Computed values

At the DFT (r2SCAN) level, Ga substituting for Au in Zr6NbAu (C2/m) (1 in 4) shows an average DOS within approximately ±0.4 eV of the Fermi level of 1.184 states/eV per atom.
At the hybrid DFT (HSE06) level, tetragonal LaCu3Ga4 (P4/mmm) shows an average DOS within approximately ±0.4 eV of the Fermi level of 0.384 states/eV per atom.
At the MS-PBEl level, a neutral vacancy on the Pt sublattice (VPt) in trigonal Ca6RhPt (P-31c) (32-atom host supercell) shows an average DOS within approximately ±0.4 eV of the Fermi level of 0.591 states/eV per atom.
According to DFT-PBEsol, orthorhombic Y2Cu3GaGe4 (C222) has an average DOS within approximately ±0.4 eV of the Fermi level of 0.224 states/eV per atom.
According to r2SCAN+rVV10, a neutral vacancy on the Ge sublattice (VGe) (12-fold site) in trigonal Hf10Ge7 (P-31m) (34-atom host supercell) has an average DOS within approximately ±0.4 eV of the Fermi level of 0.597 states/eV per atom.
At the r2SCAN+SOC level, monoclinic PtCuZn3 (C2/c) shows an average DOS within approximately ±0.4 eV of the Fermi level of 0.281 states/eV per atom.
At the HISS level, a neutral vacancy on the Hf sublattice (VHf) in tetragonal HfZr2Pd (P4/mmm) (32-atom host supercell) shows an average DOS within approximately ±0.4 eV of the Fermi level of 0.770 states/eV per atom.
At the optB88-vdW level, a neutral vacancy on the Se sublattice (VSe) (site 5 of 8) in triclinic Nb2WMoSe8 (P1) (24-atom host supercell) (remark: doubtful: the cells may differ in a second way, such as a distortion that only some of them made, so their differences needn't come from the stated change) shows an average DOS within approximately ±0.4 eV of the Fermi level of 0.401 states/eV per atom.
According to DFT (r2SCAN), monoclinic Au2CuSn4 (C2/m) has an average DOS within approximately ±0.4 eV of the Fermi level of 0.352 states/eV per atom.
At the r2SCAN+rVV10 level, a Cd atom occupying a Sb lattice site (CdSb) (site 3 of 3) in hexagonal Sb2Te (1 out of 24) shows an average DOS within approximately ±0.4 eV of the Fermi level of 0.223 states/eV per atom.
According to hybrid DFT (HSE06), a C atom occupying a N lattice site (CN) (site 2 of 8) in rhombohedral Hf2ZrTi5N8 (R3m) (doped with 12.5% carbon) has an average DOS within approximately ±0.4 eV of the Fermi level of 0.286 states/eV per atom.
At the hybrid DFT (HSE06) level, Mn5Si3-type Zr5Si3 shows an average DOS within approximately ±0.4 eV of the Fermi level of 0.368 states/eV per atom.
At the DFT (r2SCAN) level, trigonal HfZr2Co3 (P-3m1) shows an average DOS within approximately ±0.4 eV of the Fermi level of 0.530 states/eV per atom and a spin polarization ratio near the Fermi energy of 59.18 %.
According to DFT-PBEsol, tetragonal Ca4Au3Sb (I4/mmm) (remark: doubtful) has an average DOS within approximately ±0.4 eV of the Fermi level of 0.454 states/eV per atom.
According to DFT (r2SCAN), a Ta atom occupying a Ti lattice site (TaTi) (site 1 of 3) in orthorhombic Ti4Ni2P3 (Amm2) (1 out of 16) has an average DOS within approximately ±0.4 eV of the Fermi level of 0.531 states/eV per atom.
According to DFT-PBEsol, cubic Mg4LaY (F-43m) has an average DOS within approximately ±0.4 eV of the Fermi level of 1.051 states/eV per atom.
According to OFR2, a neutral vacancy on the Nb sublattice (VNb) (next to 1 Nb and 7 Ta) in rhombohedral Ta4Nb3 (R-3m) (28-atom host supercell) has an average DOS within approximately ±0.4 eV of the Fermi level of 1.272 states/eV per atom.
At the r2SCAN+SOC level, an Ag atom occupying a Pt lattice site (AgPt) in L11 PtCu (R-3m) (1 out of 16) shows an average DOS within approximately ±0.4 eV of the Fermi level of 0.459 states/eV per atom.
At the HSEsol level, a Zr atom occupying a Ti lattice site (ZrTi) in rhombohedral TiCuAl5 (R3m) (1 out of 4) shows an average DOS within approximately ±0.4 eV of the Fermi level of 0.450 states/eV per atom.
According to r2SCAN+rVV10, Cl substituting for Se (site 4 of 4) in Ta2CrSe4Te2 (P3m1) (25% Cl) (remark: not the ground state; doubtful) has an average DOS within approximately ±0.4 eV of the Fermi level of 0.397 states/eV per atom.
According to DFT (r2SCAN), trigonal ZrNb3V8 (P3m1) has an average DOS within approximately ±0.4 eV of the Fermi level of 1.180 states/eV per atom.
According to HSEsol, SnGe4C (Cm) has an average DOS within approximately ±0.4 eV of the Fermi level of 0.084 states/eV per atom.
At the rev-vdW-DF2 level, a Ta atom occupying a Zr lattice site (TaZr) (site 1 of 2) in hexagonal ScHfZr6 (P-6m2) (1 out of 18) shows an average DOS within approximately ±0.4 eV of the Fermi level of 1.014 states/eV per atom.
According to HISS, tetragonal Ca2ZnGa3Al4 (P-4m2) has an average DOS within approximately ±0.4 eV of the Fermi level of 0.186 states/eV per atom.
At the DFT (LDA) level, a Cd atom occupying an Al lattice site (CdAl) in tetragonal CaZn4Al2 (I4/mmm) (1 out of 8) shows an average DOS within approximately ±0.4 eV of the Fermi level of 0.364 states/eV per atom.
According to DFT-PBEsol, CaLaAg4Si4 (P4/mmm) has an average DOS within approximately ±0.4 eV of the Fermi level of 0.275 states/eV per atom.
At the WC level, trigonal Sr3Fe2CoO9 (P-3m1) shows an average DOS within approximately ±0.4 eV of the Fermi level of 0.336 states/eV per atom, a spin polarization ratio near the Fermi energy of -50.41 % and a maximum local spin moment of 2.712 Bohr magnetons.
At the DFT (r2SCAN) level, 4Ha-tantalum diselenide shows an average DOS within approximately ±0.4 eV of the Fermi level of 0.637 states/eV per atom.
According to hybrid DFT (HSE06), orthorhombic Zr2VGe6 (C222) has an average DOS within approximately ±0.4 eV of the Fermi level of 0.306 states/eV per atom.
At the DFT (r2SCAN) level, orthorhombic Ta2NbRu3GeSi2 (Amm2) shows an average DOS within approximately ±0.4 eV of the Fermi level of 0.586 states/eV per atom.
According to hybrid DFT (HSE06), a neutral vacancy on the Sc sublattice (VSc) (site 1 of 3) in monoclinic Sc5S7 (C2/m) (36-atom host supercell) has an average DOS within approximately ±0.4 eV of the Fermi level of 0.001 states/eV per atom.
At the DFT (r2SCAN) level, a Ge atom occupying a Ga lattice site (GeGa) (site 2 of 3) in tetragonal Tb2CoGa8 (P4/mmm) (doped with 12.5% germanium) (remark: not the ground state) shows an average DOS within approximately ±0.4 eV of the Fermi level of 0.501 states/eV per atom, a spin polarization ratio near the Fermi energy of -31.58 %, a net spin magnetic moment per cell of 11.81 Bohr magnetons and a maximum local spin moment of 6.023 Bohr magnetons.